First-principles data

orthorhombic NiFeB2 (Pmn2_1), +1.5% [100] uniaxial strain | r2SCAN meta-GGA (remark: doubtful) | near-Fermi-level density of states (DOS, window half-width ≈ 0.2 eV): 0.247 states/eV per atom
tetragonal Ga5CoY (P4/mmm), 1.5 GPa | DFT (PBE) | near-Fermi-level density of states (DOS, window half-width ≈ 0.2 eV): 0.287 states/eV per atom
trigonal Pb3SiGe4 (P3m1) | r2SCAN+SOC | near-Fermi-level density of states (DOS, window half-width ≈ 0.2 eV): 0.318 states/eV per atom
FePtNi (I4mm), on the lattice of FeCoNi | DFT (PBE) | near-Fermi-level density of states (DOS, window half-width ≈ 0.2 eV): 0.682 states/eV per atom | mean Fermi velocity ⟨v_F⟩: 3.039 10⁵ m/s | spin polarization near the Fermi level: -28.52 % | largest local spin magnetic moment μ_spin: 2.788 μB
bcc elemental tantalum | DFT-LDA | near-Fermi-level density of states (DOS, window half-width ≈ 0.2 eV): 1.275 states/eV per atom | mean Fermi velocity ⟨v_F⟩: 6.347 10⁵ m/s
trigonal PbSiCSn (P3m1) | DFT (PBE) | near-Fermi-level density of states (DOS, window half-width ≈ 0.2 eV): 0.316 states/eV per atom | mean Fermi velocity ⟨v_F⟩: 7.713 10⁵ m/s
monoclinic V3WSi2Ge2 (Pm) | r2SCAN meta-GGA | near-Fermi-level density of states (DOS, window half-width ≈ 0.2 eV): 0.594 states/eV per atom
trigonal GePbCSn (P3m1), -1.5% biaxial strain parallel to (0001) | RPBE (remark: doubtful) | near-Fermi-level density of states (DOS, window half-width ≈ 0.2 eV): 0.293 states/eV per atom | mean Fermi velocity ⟨v_F⟩: 3.519 10⁵ m/s
orthorhombic Sn2NiCoCu4 (Amm2), +2.4% [001] uniaxial strain | DFT (PBE) | near-Fermi-level density of states (DOS, window half-width ≈ 0.2 eV): 0.575 states/eV per atom | elastic strain energy: 2.682 meV atom⁻¹ | longitudinal stress in uniaxial tension (+) or compression (−): 2.725 GPa
Mn2Co2N (P4/mmm) | AM05 | near-Fermi-level density of states (DOS, window half-width ≈ 0.2 eV): 1.277 states/eV per atom | spin polarization near the Fermi level: 2.67 % | largest local spin magnetic moment μ_spin: 1.885 μB
L11 PtPd (R-3m), at 3 GPa | DFT (PBEsol) | near-Fermi-level density of states (DOS, window half-width ≈ 0.2 eV): 1.828 states/eV per atom | mean Fermi velocity ⟨v_F⟩: 3.543 10⁵ m/s
trigonal MoTi2N3 (P-3m1), 3 GPa | DFT-LDA | near-Fermi-level density of states (DOS, window half-width ≈ 0.2 eV): 0.502 states/eV per atom
ZrTiSi2 (Pmm2), at 10 GPa | WC | near-Fermi-level density of states (DOS, window half-width ≈ 0.2 eV): 0.503 states/eV per atom
trigonal VHf2CN2 (P3m1) | r2SCAN+rVV10 | near-Fermi-level density of states (DOS, window half-width ≈ 0.2 eV): 0.376 states/eV per atom
hexagonal MoPBr (P-6m2), 6 GPa | optB88-vdW | near-Fermi-level density of states (DOS, window half-width ≈ 0.2 eV): 0.881 states/eV per atom
monoclinic Ni2Ti2HfSi3 (Pm), +3% biaxial strain parallel to (001) | rSCAN | near-Fermi-level density of states (DOS, window half-width ≈ 0.2 eV): 0.968 states/eV per atom | elastic strain energy: 8.064 meV atom⁻¹ | avg. in-plane stress (+ = tension): 3.082 GPa
monoclinic Sn4Cu3Au (C2/m), [010]–[100] shear strain: +4.5% | MS2 | near-Fermi-level density of states (DOS, window half-width ≈ 0.2 eV): 0.312 states/eV per atom
monoclinic FePdCo2 (P2_1/m) | r2SCAN meta-GGA | near-Fermi-level density of states (DOS, window half-width ≈ 0.2 eV): 0.823 states/eV per atom | spin polarization near the Fermi level: -69.17 % | largest local spin magnetic moment μ_spin: 2.953 μB
orthorhombic Cu5Pt (Pmmm) | DFT (PBE) | near-Fermi-level density of states (DOS, window half-width ≈ 0.2 eV): 0.339 states/eV per atom
tetragonal Al2Co (I4/mmm) | DFT (PBEsol) | near-Fermi-level density of states (DOS, window half-width ≈ 0.2 eV): 0.468 states/eV per atom | mean Fermi velocity ⟨v_F⟩: 3.340 10⁵ m/s | G_H: 70.60 GPa | isotropic Young's modulus in the Voigt–Reuss–Hill (VRH) scheme: 183.4 GPa | c11: 186.2 GPa | c12: 157.1 GPa
alpha-ditantalum carbide (P-3m1), -0.5% biaxial strain parallel to (0001) | DFT-LDA (remark: doubtful: the k-mesh, or the interpolation on it, may be too coarse) | near-Fermi-level density of states (DOS, window half-width ≈ 0.2 eV): 0.230 states/eV per atom | mean Fermi velocity ⟨v_F⟩: 3.951 10⁵ m/s
hexagonal close-packed elemental sodium | DFT (PBE) | near-Fermi-level density of states (DOS, window half-width ≈ 0.2 eV): 0.468 states/eV per atom | mean Fermi velocity ⟨v_F⟩: 10.62 10⁵ m/s | intraband plasma frequency ω_p (isotropic average): 5.973 eV | basal-plane Drude plasma energy ħω_p: 5.975 eV | intraband plasma energy for polarisation parallel to the c axis: 5.968 eV | orientationally averaged ρλ figure of merit: 14.20 10⁻¹⁶ Ω m² [expt.: Na (Im-3m): plasma energy = 5.91 eV (from optical plasma edge, core polarisation neglected); Na (bcc, Im-3m): plasma energy = 5.71 eV (optical)]
C15 ZrMo2 (Fd-3m), +1.6% biaxial strain in the (001) plane | DFT-LDA | near-Fermi-level density of states (DOS, window half-width ≈ 0.2 eV): 0.546 states/eV per atom | elastic strain energy: 6.464 meV atom⁻¹ | avg. in-plane stress (+ = tension): 3.548 GPa
orthorhombic Ni3Pt (Cmmm) | DFT (PBE) | near-Fermi-level density of states (DOS, window half-width ≈ 0.2 eV): 1.587 states/eV per atom | spin polarization near the Fermi level: -71.16 % | largest local spin magnetic moment μ_spin: 0.820 μB
tetragonal WVN2Se2 (P4/mmm), +3% biaxial strain parallel to (001) | PBE+D3(BJ) (remark: doubtful: the average over energy may be far from the value at the Fermi level itself, and can even change the other way) | near-Fermi-level density of states (DOS, window half-width ≈ 0.2 eV): 0.586 states/eV per atom | spin polarization near the Fermi level: 13.48 %
tetragonal In2AsF (P4/nmm) | PBE+D3 | near-Fermi-level density of states (DOS, window half-width ≈ 0.2 eV): 0.298 states/eV per atom
cubic Ga2Au (Fm-3m) | PW91+SOC | near-Fermi-level density of states (DOS, window half-width ≈ 0.2 eV): 0.300 states/eV per atom
BaSrNb2O6 (P4/mmm) | MS2 | near-Fermi-level density of states (DOS, window half-width ≈ 0.2 eV): 0.261 states/eV per atom
tetragonal Al3IrCoNi (P4mm) | r2SCAN meta-GGA | near-Fermi-level density of states (DOS, window half-width ≈ 0.2 eV): 0.296 states/eV per atom | spin polarization near the Fermi level: 20.08 % | largest local spin magnetic moment μ_spin: 0.853 μB
hexagonal indium monoantimonide (P-6m2) | LAK | near-Fermi-level density of states (DOS, window half-width ≈ 0.2 eV): 0.500 states/eV per atom
LaFeAl2O6 (P4/mmm) | DFT (PBEsol) (remark: doubtful) | near-Fermi-level density of states (DOS, window half-width ≈ 0.2 eV): 0.123 states/eV per atom | spin polarization near the Fermi level: -86.00 %
orthorhombic SnAu6Sb (Pmm2), at the lattice parameters of Cu6SnSb | DFT (PBE) | near-Fermi-level density of states (DOS, window half-width ≈ 0.2 eV): 0.223 states/eV per atom